Computed values

Compound  Space group  Theory  Remark  Result
Sm<sub>2</sub>O<sub>2</sub>Te (102)/cubic ZnS (100) heterostructure  -  r2SCAN+rVV10 with HSE06 band edges  4f levels left out  valence offset (film less substrate) 1.18 eV; conduction offset (film less substrate) -0.201 eV
P2/c YTaO4(010) on Cmcm La3TaO7(110)  -  r2SCAN+rVV10  -  work of separation 1.05 J/m²; shortest distance across 2.10 Å; interface dipole 0.876 eV
Ag (111) on Sb<sub>2</sub>Te (0001)  -  r2SCAN+rVV10  -  work of separation 1.00 J/m²; shortest distance across 2.70 Å; contact potential 0.176 eV
film of TaGe<sub>2</sub> (10-10) on triclinic HfZrO<sub>4</sub> (101) [baddeleyite (-101)]  -  r2SCAN+rVV10 with HSE06 band edges  this method failed a lab check: a barrier's change between two metals on one substrate  electron barrier 1.34 eV; hole barrier 4.03 eV
2D heterostructure MoSeS/WS<sub>2</sub>  -  HSE06 with r2SCAN's spin-orbit shift  -  calculated lower sheet's gap 2.04 eV; calculated upper sheet's gap 1.94 eV
CuAlSe<sub>2</sub> (101) on InGaAs<sub>2</sub> (100) [zincblende (110)]  -  r2SCAN+rVV10  -  work of separation 0.752 J/m²; shortest distance across 2.46 Å; interface dipole 0.624 eV
Tm/InAs (100) Schottky junction  -  r2SCAN with HSE06 band edges  this method failed a lab check: a barrier's change between two contacts on one III–V crystal; this method failed a lab check: a barrier's change between two nitrides or other such compounds on Si or Ge; 4f levels left out  electron barrier -0.315 eV; hole barrier 0.565 eV
Si<sub>0.875</sub>Ge<sub>0.125</sub>/Si<sub>0.78125</sub>Ge<sub>0.21875</sub> heterojunction grown on Si<sub>0.25</sub>Ge<sub>0.75</sub>(001)  -  HSE06 + SOC  -  electron barrier from the first layer into the second 0.0833 eV; hole barrier from the first layer into the second -0.0404 eV; calculated first layer's gap 0.662 eV; calculated second layer's gap 0.705 eV
NbRu (111) on Y<sub>5</sub>Si<sub>3</sub> (10-10)  -  r2SCAN+rVV10  -  work of separation 3.70 J/m²; shortest distance across 2.32 Å; contact potential -0.00197 eV
Fm-3m Ag(111) on P21/c LaTaO4(100), fit 3  -  r2SCAN+rVV10  -  shortest distance across 2.46 Å; interface dipole 1.00 eV
Fm-3m TiN(100) on P63/m Si3N4(10-10)  -  r2SCAN+rVV10  -  shortest distance across 1.76 Å; interface dipole -2.77 eV
TiB (101) on AgScSe<sub>2</sub> (10-12)  -  r2SCAN+rVV10  this method failed a lab check: work of separation  work of separation 2.26 J/m²
Pn-3m SiC2N4(100) on Fm-3m KBr(100)  -  r2SCAN+rVV10  -  work of separation 0.539 J/m²; shortest distance across 2.32 Å; interface dipole 2.21 eV
P21 HfZrO4(001) [ferroelectric hafnia (100)] on P42/mmc PtS(101)  -  r2SCAN+rVV10 with HSE06 band edges  -  valence offset (film less substrate) -2.46 eV; conduction offset (film less substrate) 1.70 eV
film of Pt<sub>3</sub>Ge<sub>2</sub> (100) on Si<sub>2</sub>CN<sub>4</sub> (100)  -  r2SCAN+rVV10 with HSE06 band edges  this method failed a lab check: a barrier's change between two metals on one substrate  electron barrier 3.61 eV; hole barrier 2.16 eV
Pm-3m TmTl(111) on P63/mmc AlTi4N3(0001)  -  r2SCAN+rVV10  -  work of separation 2.96 J/m²; shortest distance across 2.90 Å; contact potential -0.599 eV
LiO (11-20)/LiTaO<sub>3</sub> (11-20) heterostructure  -  r2SCAN+rVV10 with HSE06 band edges  -  valence offset (film less substrate) 0.785 eV; conduction offset (film less substrate) -0.0968 eV
MgBe<sub>2</sub>N<sub>2</sub> (0001)/hexagonal MoTe<sub>2</sub> (0001) heterostructure  -  r2SCAN+rVV10 with HSE06 band edges  -  valence offset (film less substrate) -0.634 eV; conduction offset (film less substrate) 3.58 eV
TaNi<sub>2</sub> (001) on TiN (100)  -  r2SCAN+rVV10  -  work of separation 3.39 J/m²; shortest distance across 1.90 Å; contact potential 2.26 eV
P42/nmc Zn3P2(101) on Fm-3m Li2S(111)  -  r2SCAN+rVV10  -  work of separation 0.892 J/m²; shortest distance across 2.44 Å; interface dipole 2.09 eV
TaCo<sub>4</sub>Al<sub>3</sub>  I4/mmm, tetragonal  r2SCAN  -  bulk modulus 197 GPa
GaAs/Cd<sub>0.1875</sub>Mg<sub>0.8125</sub>S heterojunction grown on Ge(110)  -  HSE06 + SOC  this method failed a lab check: barrier for electrons  electron barrier from the first layer into the second 0.279 eV
BaWN<sub>3</sub>  P2<sub>1</sub>/c, monoclinic  r2SCAN  -  volume 16.8 Å³ per atom
Fm-3m NiO(100) on P42/mnm TiO2(100)  -  r2SCAN+rVV10 with HSE06 band edges  -  valence offset (film less substrate) 0.754 eV; conduction offset (film less substrate) 2.01 eV
RbAgO (110) on BaS<sub>3</sub> (100)  -  r2SCAN+rVV10  -  work of separation 0.271 J/m²; shortest distance across 3.31 Å; interface dipole -0.785 eV
P42/nmc HfO2(001) on I-4 Cu2ZnSnS4(001), fit 2  -  r2SCAN+rVV10  -  work of separation 0.386 J/m²; shortest distance across 2.04 Å
Fd-3m ZnGa2O4(100) on Pa-3 PtAs2(100)  -  r2SCAN+rVV10  -  work of separation 1.87 J/m²; shortest distance across 1.81 Å; interface dipole 0.683 eV
Ba<sub>2</sub>Bi<sub>2</sub>O<sub>5</sub> (100)/LuNbO<sub>4</sub> (110) heterostructure  -  r2SCAN+rVV10 with HSE06 band edges  -  valence offset (film less substrate) 0.744 eV; conduction offset (film less substrate) -1.73 eV
Sb (0001) on X1 oxyorthosilicate-type La<sub>2</sub>SiO<sub>5</sub> (100)  -  r2SCAN+rVV10  -  spacing 2.79 Å
Cr<sub>3</sub>Se<sub>4</sub> homobilayer  -  r2SCAN+rVV10  this method failed a lab check: work of separation  work of separation 0.372 J/m²
TaZr on amorphous ZrO2  -  r2SCAN with HSE06 band edges  a learned potential made the glass; doubtful  hole barrier 4.11 eV
P-421c Pd4S(100) on Fm-3m CaO(100)  -  r2SCAN+rVV10 with HSE06 band edges  this method failed a lab check: a barrier's change between two metals on one substrate  electron barrier 2.94 eV; hole barrier 2.37 eV